Task: estimate the binary-encounter-Bethe (BEB) theory on G0W0 levels//ωB97X-D3(BJ) result for gaseous SbCl3(SMe2) (name: trichloro(dimethyl sulfide)antimony) (remark: not checked against measurements).
Answer: ⟨σ_ion v⟩ for Maxwellian electrons at kT_e = 2 eV 7.2e-16 m³/s, ⟨σ_ion v⟩ for Maxwellian electrons at kT_e = 3 eV 5.9e-15 m³/s, ⟨σ_ion v⟩ for Maxwellian electrons at kT_e = 5 eV 3.8e-14 m³/s and ⟨σ_ion v⟩ for Maxwellian electrons at kT_e = 10 eV 1.9e-13 m³/s

Task: estimate the binary-encounter-Bethe (BEB) theory on G0W0 levels//ωB97X-D3(BJ) result for gaseous AlHFCl (name: chlorofluorohydridoaluminium) (remark: not checked against measurements).
Answer: ⟨σ_ion v⟩ for Maxwellian electrons at kT_e = 2 eV 8e-17 m³/s, ⟨σ_ion v⟩ for Maxwellian electrons at kT_e = 3 eV 9.3e-16 m³/s, ⟨σ_ion v⟩ for Maxwellian electrons at kT_e = 5 eV 7.7e-15 m³/s and ⟨σ_ion v⟩ for Maxwellian electrons at kT_e = 10 eV 4.6e-14 m³/s

Task: estimate the binary-encounter-Bethe (BEB) theory on G0W0 levels//ωB97X-D3(BJ) result for gaseous Mo(NtBu)H (name: (tert-butylimido)hydridomolybdenum) (remark: not checked against measurements).
Answer: ⟨σ_ion v⟩ for Maxwellian electrons at kT_e = 2 eV 9.8e-16 m³/s, ⟨σ_ion v⟩ for Maxwellian electrons at kT_e = 3 eV 6.3e-15 m³/s, ⟨σ_ion v⟩ for Maxwellian electrons at kT_e = 5 eV 3.5e-14 m³/s and ⟨σ_ion v⟩ for Maxwellian electrons at kT_e = 10 eV 1.6e-13 m³/s

Task: estimate the binary-encounter-Bethe (BEB) theory on G0W0 levels//ωB97X-D3(BJ) result for gaseous Mo(CO)4(PMe3) (name: tetracarbonyl(trimethylphosphine)molybdenum) (remark: not checked against measurements).
Answer: ⟨σ_ion v⟩ for Maxwellian electrons at kT_e = 2 eV 1.8e-15 m³/s, ⟨σ_ion v⟩ for Maxwellian electrons at kT_e = 3 eV 9.8e-15 m³/s, ⟨σ_ion v⟩ for Maxwellian electrons at kT_e = 5 eV 5e-14 m³/s and ⟨σ_ion v⟩ for Maxwellian electrons at kT_e = 10 eV 2.3e-13 m³/s

Task: estimate the binary-encounter-Bethe (BEB) theory on G0W0 levels//ωB97X-D3(BJ) result for gaseous La(OH) (name: hydroxolanthanum) (remark: not checked against measurements).
Answer: ⟨σ_ion v⟩ for Maxwellian electrons at kT_e = 2 eV 6.2e-15 m³/s, ⟨σ_ion v⟩ for Maxwellian electrons at kT_e = 3 eV 2e-14 m³/s, ⟨σ_ion v⟩ for Maxwellian electrons at kT_e = 5 eV 5.6e-14 m³/s and ⟨σ_ion v⟩ for Maxwellian electrons at kT_e = 10 eV 1.4e-13 m³/s

Q: What does binary-encounter-Bethe (BEB) theory on G0W0 levels//ωB97X-D3(BJ) give for gaseous Me2C=CH2 (name: isobutene) (remark: not checked against measurements)?
A: The ⟨σ_ion v⟩ for Maxwellian electrons at kT_e = 2 eV is 2.4e-16 m³/s, the ⟨σ_ion v⟩ for Maxwellian electrons at kT_e = 3 eV is 2e-15 m³/s, the ⟨σ_ion v⟩ for Maxwellian electrons at kT_e = 5 eV is 1.4e-14 m³/s and the ⟨σ_ion v⟩ for Maxwellian electrons at kT_e = 10 eV is 7.5e-14 m³/s.

Q: What does binary-encounter-Bethe (BEB) theory on G0W0 levels//ωB97X-D3(BJ) give for gaseous FeF (name: iron monofluoride) (remark: not checked against measurements; a ground state's spin is unsure)?
A: The ⟨σ_ion v⟩ for Maxwellian electrons at kT_e = 2 eV is 2.7e-16 m³/s, the ⟨σ_ion v⟩ for Maxwellian electrons at kT_e = 3 eV is 1.6e-15 m³/s, the ⟨σ_ion v⟩ for Maxwellian electrons at kT_e = 5 eV is 8.2e-15 m³/s and the ⟨σ_ion v⟩ for Maxwellian electrons at kT_e = 10 eV is 3.7e-14 m³/s.

Q: What does binary-encounter-Bethe (BEB) theory on Hartree-Fock orbitals with an ωB97M-V threshold give for gaseous SeH(NHtBu) (name: (tert-butylamido)hydridoselenium) (remark: not checked against measurements)?
A: The ⟨σ_ion v⟩ for Maxwellian electrons at kT_e = 2 eV is 5.1e-16 m³/s, the ⟨σ_ion v⟩ for Maxwellian electrons at kT_e = 3 eV is 3.7e-15 m³/s, the ⟨σ_ion v⟩ for Maxwellian electrons at kT_e = 5 eV is 2.3e-14 m³/s and the ⟨σ_ion v⟩ for Maxwellian electrons at kT_e = 10 eV is 1.2e-13 m³/s.

Q: What does binary-encounter-Bethe (BEB) theory on G0W0 levels//ωB97X-D3(BJ) give for gaseous [LiBr]2 (name: lithium bromide dimer) (remark: not checked against measurements)?
A: The ⟨σ_ion v⟩ for Maxwellian electrons at kT_e = 2 eV is 6.3e-16 m³/s, the ⟨σ_ion v⟩ for Maxwellian electrons at kT_e = 3 eV is 4.8e-15 m³/s, the ⟨σ_ion v⟩ for Maxwellian electrons at kT_e = 5 eV is 2.7e-14 m³/s and the ⟨σ_ion v⟩ for Maxwellian electrons at kT_e = 10 eV is 1.2e-13 m³/s.

Q: What does binary-encounter-Bethe (BEB) theory on G0W0 levels//ωB97X-D3(BJ) give for gaseous GaMe2Et (name: ethyldimethylgallium) (remark: not checked against measurements)?
A: The ⟨σ_ion v⟩ for Maxwellian electrons at kT_e = 2 eV is 4e-16 m³/s, the ⟨σ_ion v⟩ for Maxwellian electrons at kT_e = 3 eV is 3.3e-15 m³/s, the ⟨σ_ion v⟩ for Maxwellian electrons at kT_e = 5 eV is 2.2e-14 m³/s and the ⟨σ_ion v⟩ for Maxwellian electrons at kT_e = 10 eV is 1.1e-13 m³/s.

Task: estimate the binary-encounter-Bethe (BEB) theory on G0W0 levels//ωB97X-D3(BJ) result for gaseous ZrCl3(NHtBu) (name: (tert-butylamido)trichlorozirconium) (remark: not checked against measurements).
Answer: ⟨σ_ion v⟩ for Maxwellian electrons at kT_e = 2 eV 5.1e-16 m³/s, ⟨σ_ion v⟩ for Maxwellian electrons at kT_e = 3 eV 4.9e-15 m³/s, ⟨σ_ion v⟩ for Maxwellian electrons at kT_e = 5 eV 3.6e-14 m³/s and ⟨σ_ion v⟩ for Maxwellian electrons at kT_e = 10 eV 1.9e-13 m³/s

Task: estimate the binary-encounter-Bethe (BEB) theory on G0W0 levels//ωB97X-D3(BJ) result for gaseous Hf(NEtMe)2 (name: bis(ethylmethylamido)hafnium) (remark: not checked against measurements).
Answer: ⟨σ_ion v⟩ for Maxwellian electrons at kT_e = 2 eV 3.5e-15 m³/s, ⟨σ_ion v⟩ for Maxwellian electrons at kT_e = 3 eV 1.5e-14 m³/s, ⟨σ_ion v⟩ for Maxwellian electrons at kT_e = 5 eV 6.4e-14 m³/s and ⟨σ_ion v⟩ for Maxwellian electrons at kT_e = 10 eV 2.5e-13 m³/s

Task: estimate the binary-encounter-Bethe (BEB) theory on G0W0 levels//ωB97X-D3(BJ) result for gaseous NiCl2(PH3) (name: dichloro(phosphine)nickel) (remark: not checked against measurements).
Answer: ⟨σ_ion v⟩ for Maxwellian electrons at kT_e = 2 eV 3.3e-16 m³/s, ⟨σ_ion v⟩ for Maxwellian electrons at kT_e = 3 eV 2.9e-15 m³/s, ⟨σ_ion v⟩ for Maxwellian electrons at kT_e = 5 eV 1.9e-14 m³/s and ⟨σ_ion v⟩ for Maxwellian electrons at kT_e = 10 eV 9.9e-14 m³/s

Q: What does binary-encounter-Bethe (BEB) theory on G0W0 levels//ωB97X-D3(BJ) give for gaseous ZnCl2(thf) (name: dichloro(tetrahydrofuran)zinc) (remark: not checked against measurements)?
A: The ⟨σ_ion v⟩ for Maxwellian electrons at kT_e = 2 eV is 3.7e-16 m³/s, the ⟨σ_ion v⟩ for Maxwellian electrons at kT_e = 3 eV is 3.5e-15 m³/s, the ⟨σ_ion v⟩ for Maxwellian electrons at kT_e = 5 eV is 2.5e-14 m³/s and the ⟨σ_ion v⟩ for Maxwellian electrons at kT_e = 10 eV is 1.4e-13 m³/s.

Task: estimate the binary-encounter-Bethe (BEB) theory on G0W0 levels//ωB97X-D3(BJ) result for gaseous PH2F (name: fluorophosphine) (remark: not checked against measurements).
Answer: ⟨σ_ion v⟩ for Maxwellian electrons at kT_e = 2 eV 9.3e-17 m³/s, ⟨σ_ion v⟩ for Maxwellian electrons at kT_e = 3 eV 8.3e-16 m³/s, ⟨σ_ion v⟩ for Maxwellian electrons at kT_e = 5 eV 5.8e-15 m³/s and ⟨σ_ion v⟩ for Maxwellian electrons at kT_e = 10 eV 3.2e-14 m³/s